Simulation summary

crystal; space group; case; theory; remark; result
tetragonal CuAgLa₂(110) surface; P4/mmm; 7.9 Å film; r2SCAN+SOC; -; surface energy 0.86 J/m2
Ge₂Te₃; -; Al_Ge center (4-fold site) in a sheet, 6.25% Al; DFT (r2SCAN); -; work function 5.12 eV
MgAcReO6; P312; neutral Re interstitial, 27-atom cell; PBEsol+SOC; doubtful: the moment doesn't fit the electron count, so bands are partly filled on this k-mesh; "net spin moment of the cell 0.895 μB; largest spin moment on one atom 0.603 μB; largest orbital moment on one atom, in size 0.096 μB"
Sc2TeSe; P-6m2; -; DFT (r2SCAN); -; "lattice constant a 3.956 Å; lattice constant c 6.817 Å; density 5.330 g/cm³; mean distance to the nearest neighbour 2.816 Å; shortest distance between two atoms 2.781 Å"
monoclinic Zn₄Cd₂S₃Se₃; Pm; I_Se center (site 2 of 3), 1 in 6; hybrid DFT (HSE06); -; "theoretical widest gap near the Fermi level 1.746 eV; theoretical gap between filled and empty levels 0.000 eV"
Nb3Au; Pm-3n; Ge substituting for Au, 1 in 8; DFT-PBEsol; -; density of states within about 0.4 eV of the Fermi level 1.119 states/eV per atom
tetragonal Sn₂InAg(110) surface; P4/mmm; 4.7 Å film; DFT-PBEsol; -; surface energy 0.55 J/m2
MgLa2; Cmcm; (001) surface, 11.4 Å film; SCAN+rVV10; doubtful: the cells may differ in a second way, such as a distortion that only some of them made, so their differences needn't come from the stated change; density of states within about 0.2 eV of the Fermi level 1.109 states/eV per atom
Tl2MnCl2Br4; I4/mmm; (101) surface, 22.8 Å film; hybrid DFT (HSE06); -; "mean distance to the nearest neighbour 2.597 Å; distance between the film's outermost nuclei 20.70 Å; shortest distance between two atoms 2.251 Å"
tetragonal BiSrK; P4/nmm; -; GW (G₀W₀@r2SCAN); -; theoretical band gap 1.58 eV
orthorhombic tungsten diarsenide (WAs₂); Cmc2₁; -; hybrid DFT (HSE06); doubtful: it includes the strain energy of another functional's geometry; formation energy -0.08 eV/atom
monoclinic Ti₃SiO₈; Cm; Vac_O (q = 0) center (site 3 of 8), 36-atom cell; PBEsol+DMFT; -; "largest lasting moment of a d shell in the paramagnet 0.937 μB; largest instantaneous moment of a d shell 1.422 μB"
Sr3Au2Ga4; C2/m; (010) surface, 4.5 Å film; HSEsol; -; work function 2.77 eV
tetragonal B₄CO₄; I4̄; -; DFT-PBEsol; -; bulk modulus 258 GPa
cubic Laves phase Ir₂Pu; -; Ir_Pu (q = 0) center, 24-atom cell; DFT-PBEsol; -; largest spin moment on one atom 4.647 μB
ScFeAl; Amm2; neutral Sc vacancy (next to 5 Al, 7 Fe and 4 Sc), 36-atom cell, from the pure elements; PET-OMat-S (machine-learned potential); -; formation energy 2.62 eV